compound, symmetry, method, remark, K3ScCl6–Rb3ScCl6 mixing energy (R-3 endmembers as reference) [meV per atom]
RbK2ScCl6, No. 148, LDA, doubtful: it includes the strain energy of another functional's geometry, 7.959